YAlGe in Cmcm, #63; DFT-LDA; theoretical Eg 0.00 eV
ZrPtSe₂Te₂, free-standing 2D crystal; DFT (PBEsol); theoretical Eg 0.19 eV
MgCdSSe(112̄0) surface in P3m1, #156, 6.3 Å thick film; HSE06@PBE; theoretical Eg 3.09 eV
cubic strontium fluoride; HSE06@PBE; theoretical Eg 9.13 eV
titanium dioxide(B); hybrid DFT (HSE06); theoretical Eg 4.22 eV; vs measured: band gap = 3.0 eV (TiO2 (B), n-type)
VTaMoNbO₈ in Cmm2, #35; DFT (PBE); theoretical Eg 0.00 eV
BiScSTe₂ in R3m, #160, free-standing 2D crystal, number of layers: 2; DFT (PBEsol); theoretical Eg 0.00 eV
MoSeTe in P3̄m1, #164, free-standing 2D crystal, number of layers: 3; DFT (PBEsol); theoretical Eg 0.51 eV